Calculated properties

GaLa3O6 (No. 36), ion: Li, by: interstitial, directions: 1 | r2SCAN (on a learned potential's structures, which DFT didn't relax again where its forces were small, with any size correction from that potential's own relaxations) | interstitial Li migration barrier along the lowest-energy path: 0.168 eV